Simulation summary

crystal & space group & system & method & remark & result \\
\hline
monoclinic ZrO2 & P21/c & Se on O's site, charge +2, on the O site with 3 Zr at 2.05 to 2.16 Å, atom: Zr with 6 O at 2.02 to 2.18 Å and 1 Se at 2.96 Å, 2.3 Å from the defect & PBEsol ΔSCF on r2SCAN geometries & such values missed their lab check, which had only other elements & core-level Zr 3d binding-energy shift (relative to the perfect crystal) 0.48 eV \\
amorphous ZrO2 on amorphous Al2O3 & - & Zr atom (bonded to 6 O at 2.04 to 2.35 Å; 2.3 Å from the defect's centre; 4.2 Å into the amorphous ZrO2 from the interface) at an O vacancy (charge 0; 5.6 Å into the amorphous ZrO2 from the interface) in a stack & HSE06 ΔSCF & atoms' shifts narrowly missed their lab check; one small model of the interface & core-level Zr 3d binding-energy shift (relative to the same atom without the defect) -1.73 eV \\